- (001)-oriented polar orthorhombic Hf₀.₅Zr₀.₅O₂ (space group Pca2_1) between short-circuited titanium-terminated TiN(111) electrodes, 8 cation planes thick, ordered alloy, rock-salt TiN strained to fit the film, abrupt single-domain model, polarization counted from cubic fluorite, with La in place of all the outermost cations and 1/2 O removed for each outermost cation at its top interface, polarized toward the top interface, at the interface that the polarization points away from: r2SCAN+rVV10 (remark: not checked against measurements) areal density of contacts from the film's Hf to the electrode's Ti 13.9 per nm², shortest length of contacts from the film's Hf to the electrode's Ti 2.94 Å, mean length of contacts from the film's Hf to the electrode's Ti 3.46 Å